DFT results

With r²SCAN+rVV10, we obtain for a surface O atom (bonded to 2 Zr, and to Hf of the adsorbate; 0.4 Å below the adsorbate-free surface's top heavy atom) beside the adsorbed product of the step O-H* + O-Hf(NMe2)3* → (O)2Hf(NMe2)2* + HNMe2 (earlier: Hf(NMe2)4 binds at O-H and loses NMe2 as HNMe2) on hydroxylated monoclinic ZrO2(-111), with 4.5 bridging OH per nm² (coverage 0.75 per nm²) (remark: the product may have lower forms) a shortest bond length O-Zr of 2.05 Å, a longest bond length O-Zr of 2.18 Å and a bond length O-Hf (to the adsorbate) of 2.03 Å.